DFT results

According to r2SCAN, the (011) facet of double perovskite OsNd2LiO6 (remark: may be polar) has a surface energy of 1.24 J/m².

At the r2SCAN level, the (111) facet of IrFe3O6 (#206) shows a surface energy of 1.18 J/m².

According to r2SCAN, the (130) facet of Cs2XeF6 (#64) (remark: perhaps lowered by a distortion) has a surface energy of 0.06 J/m².

At the r2SCAN+rVV10 level, the (110) facet of MgCN2 (#12) shows a surface energy of 0.56 J/m².

According to r2SCAN, the (310) facet of GeTc2O6 (#60) has a surface energy of 1.27 J/m².

According to r2SCAN, the (01-14) facet of AlGaZnAs2Se (#156) has a surface energy of 0.68 J/m².

At the r2SCAN level, the (001) facet of Cr3Ti2HfGe3 (#62) shows a surface energy of 2.02 J/m².

According to PBEsol, the (001) facet of V3SrSb4 (#69) has a surface energy of 0.28 J/m².

According to r2SCAN, the (01-12) facet of SnTlPm2Li3 (#160) has a surface energy of 0.78 J/m².

According to r2SCAN, the (-311) facet of Hf3Th7O20 (#1) has a surface energy of 1.02 J/m².

According to r2SCAN, the (110) facet of Fe4ScSi2 (#58) has a surface energy of 2.12 J/m².

According to r2SCAN, the (010) facet of Ga2Co3Fe3 (#47) has a surface energy of 2.13 J/m².

According to r2SCAN, the (111) facet of calcium ferrite-type Al2CaO4 has a surface energy of 1.66 J/m².

At the r2SCAN level, the (21-1) facet of TaTi2GaO8 (#13) shows a surface energy of 1.20 J/m².

According to r2SCAN, the (11-2) facet of InPt2Cs (#15) has a surface energy of 0.27 J/m².

According to r2SCAN, the (11-20) surface of ZrSn2O6 (P-31m) has a surface energy of 1.36 J/m².

According to r2SCAN+rVV10, the (130) facet of AlO4N (#82) has a surface energy of 0.15 J/m².

At the r2SCAN level, the (010) facet of Mn2MgNa2P2F2 (#64) shows a surface energy of 1.18 J/m².

At the r2SCAN+rVV10 level, the (001) facet of CdTe (#61) shows a surface energy of 0.26 J/m².

At the r2SCAN level, the (1-11) facet of CrAg2CO2F6 (#2) shows a surface energy of 0.14 J/m².

At the r2SCAN level, the (10-14) facet of Rh3La5Se2 (#164) shows a surface energy of 0.80 J/m².

According to r2SCAN+rVV10, the (100) facet of BiPt2KFr3Sb3 (#6) (remark: may be polar) has a surface energy of 0.33 J/m².

According to r2SCAN, the (100) facet of Cu2Ge3O8 (#12) has a surface energy of 0.65 J/m².

According to r2SCAN, the (100) facet of TiFeMn3N4 (#35) (remark: perhaps lowered by a distortion) has a surface energy of 1.29 J/m².

At the r2SCAN level, the (101) facet of TiTl2O5 (#62) shows a surface energy of 0.79 J/m².

At the r2SCAN+rVV10 level, the (111) surface of SrSeS2 (P-421m) shows a surface energy of 0.54 J/m².

According to r2SCAN, the (310) facet of Ni4ScSi2 (#136) (nonmagnetic calculation) has a surface energy of 2.15 J/m².

At the r2SCAN level, the (0001) surface of Co3Se4 (P-31m) shows a surface energy of 0.46 J/m².

At the r2SCAN level, the (10-10) surface of Cs3AuO (P63/mmc) shows a surface energy of 0.10 J/m².

According to r2SCAN, the (310) facet of cassiterite (SnO2) has a surface energy of 1.64 J/m².

According to r2SCAN+rVV10, the (310) surface of SiO2 (Cmc21) has a surface energy of 1.68 J/m². In the lab, SiO2 (amorphous) shows a mean surface energy of 0.27 J/m² (surface enthalpy).

At the r2SCAN level, the (20-1) facet of MoB2O6 (#5) shows a surface energy of 0.09 J/m².